r2SCAN meta-GGA run on a-Ga₂O₃, Ga atom (bonded to 4 O; 3.68 Å from the defect) at interstitial H (charge -1; as H on metal; nearest metals Ga at 1.6 Å, Ga at 2.0 Å, Ga at 3.1 Å, Ga at 3.6 Å and Ga at 3.6 Å) (remark: such values missed their lab check; a learned potential made the glass; usually not the lowest form at this charge) finished: ⁷¹Ga quadrupole coupling constant (C_Q) = -17.7 MHz, electric-field-gradient (EFG) asymmetry η = 0.36
r²SCAN with semicore states run on amorphous InGaO_x (In/Ga = 1/2), Ga atom (bonded to 5 O at 1.90 to 2.18 Å) (the lower in coupling of 2 such), pristine, quenched model 4 (remark: such values missed their lab check; a learned potential made the glass) finished: ⁷¹Ga quadrupole coupling constant (C_Q) = -12.2 MHz
r²SCAN with semicore states run on amorphous InGaO_x (In/Ga = 1/5), Ga atom (bonded to 5 O at 1.88 to 2.05 Å), pristine, quenched model 4 (remark: such values missed their lab check; a learned potential made the glass) finished: ⁷¹Ga quadrupole coupling constant (C_Q) = -20.0 MHz
LAK on r²SCAN geometries run on amorphous GaZnO_x (Ga/Zn = 5/1), Ga atom (bonded to 4 O; 2.69 Å from the defect) at an O vacancy holding two H (charge +2; as one H on metal and a hydroxyl; the missing O was bonded to 3 Ga; nearest metals Ga at 1.8 Å, Ga at 2.0 Å, Ga at 2.2 Å, Ga at 3.1 Å and Zn at 3.6 Å) (remark: such values missed their lab check; a learned potential made the glass) finished: ⁷¹Ga quadrupole coupling constant (C_Q) = 10.0 MHz